{"formula": "N adsorbed on clean Cu(111), coverage 18.2 nm⁻²", "case": "removal of one surface atom as Cu(g), 0.66 nm² cell", "xc": "r²SCAN+rVV10", "remark": "not checked against measurements; a rebuilt layer, which a real surface needn't reach; an upper bound", "removal energy of the most easily removed site found, with surface species providing any ligands [eV]": 3.98}
{"formula": "initially bare Si0.5Ge0.5(100), with buckled dimers (p(2×2)), after adsorbing 13.1 F per nm²", "case": "removal of one surface atom as SiF4(g), 1.23 nm² cell", "xc": "r²SCAN+rVV10", "remark": "not checked against measurements; a rebuilt layer, which a real surface needn't reach; an upper bound; one random arrangement of the alloy", "removal energy of the most easily removed site found, with surface species providing any ligands [eV]": 1.31}
{"formula": "initially clean monoclinic HfO2(-111) with 5.3 O per nm² each replaced by 2 F", "case": "removal of one surface atom as HfF4(g), 1.31 nm² cell", "xc": "RPBE//r²SCAN+rVV10", "remark": "not checked against measurements; an upper bound", "removal energy of the most easily removed site found, with surface species providing any ligands [eV]": 2.27}
{"formula": "initially bare Si(100), with buckled dimers (p(2×2)), after adsorbing 13.5 Cl per nm²", "case": "removal of one surface atom as SiCl3(g), 1.18 nm² cell", "xc": "rev-vdW-DF2//r²SCAN+rVV10", "remark": "not checked against measurements; a rebuilt layer, which a real surface needn't reach; an upper bound", "removal energy of the most easily removed site found, with surface species providing any ligands [eV]": 2.36}
{"formula": "initially bare Al(111), after adsorbing 3.6 H per nm²", "case": "removal of one surface atom as AlH(g), 0.83 nm² cell", "xc": "RPBE//r²SCAN+rVV10", "remark": "not checked against measurements; an upper bound", "removal energy of the most easily removed site found, with surface species providing any ligands [eV]": 2.61}